Within r2SCAN ΔSCF, the point defect Pt_Mg in MgO (magnesium monoxide) (charge -2, atom: Pt with 4 O at 2.03 to 2.56 Å and 5 Mg at 2.34 to 2.60 Å, part of the defect) (remark: such values missed their lab check, which had only other elements) is found to have a Pt 4f core-level shift with respect to Pt_Mg in the +2 charge state of -7.41 eV, an initial-state Pt 4f binding-energy shift with respect to the Pt_Mg defect with charge +2 of -7.88 eV and a final-state component of the Pt 4f CLS (vs. Pt_Mg with q = +2) of 0.47 eV.